SiGe (Pmma, no. 51) by GFN1-xTB (tight binding) -> energy relative to zinc blende -17.75 meV atom⁻¹
aluminum phosphide (P-6m2, no. 187) by DFT-HSE06 (remark: doubtful: it includes the strain energy of another functional's geometry) -> energy relative to zinc blende 597.9 meV atom⁻¹
wurtzite beryllium selenide (P63mc, no. 186) by PET-MAD-S 1.6+D3(BJ) (machine-learned potential) -> energy relative to zinc blende 13.53 meV atom⁻¹
B8 aluminum arsenide by RPA@r2SCAN -> energy relative to zinc blende 308.1 meV atom⁻¹
beryllium oxide (I4/m, no. 87) by DFT-r2SCAN -> energy relative to zinc blende 95.22 meV atom⁻¹
wurtzite BP (P63mc) by DFT-r2SCAN -> energy relative to zinc blende 13.73 meV atom⁻¹
wurtzite magnesium selenide by PBEsol+D3 -> energy relative to zinc blende -5.80 meV atom⁻¹
wurtzite cadmium oxide by DFT-r2SCAN -> energy relative to zinc blende -14.45 meV atom⁻¹
gallium arsenide (P63/mmc, no. 194) by WC (remark: doubtful: it includes the strain energy of another functional's geometry) -> energy relative to zinc blende 278.1 meV atom⁻¹
gallium phosphide (P63/mmc, no. 194) by RPA@r2SCAN -> energy relative to zinc blende 531.5 meV atom⁻¹
zinc telluride (P6422, no. 181) by SCAN (remark: doubtful: it includes the strain energy of another functional's geometry) -> energy relative to zinc blende 154.5 meV atom⁻¹
wurtzite aluminum antimonide (P63mc, no. 186) by DFT-HSE06 (remark: doubtful: it includes the strain energy of another functional's geometry) -> energy relative to zinc blende 7.46 meV atom⁻¹
gallium antimonide (R-3m, no. 166) by DFT-HSE06 (remark: doubtful: it includes the strain energy of another functional's geometry) -> energy relative to zinc blende 90.80 meV atom⁻¹
boron arsenide (P63/mmc, no. 194) by r2SCAN+SOC (remark: doubtful: it includes the strain energy of another functional's geometry) -> energy relative to zinc blende 1151 meV atom⁻¹
magnesium telluride (Fm-3m, no. 225) by WC (remark: doubtful: it includes the strain energy of another functional's geometry) -> energy relative to zinc blende -8.42 meV atom⁻¹
rock-salt zinc selenide by DFT-HSE06 (remark: doubtful: it includes the strain energy of another functional's geometry) -> energy relative to zinc blende 329.7 meV atom⁻¹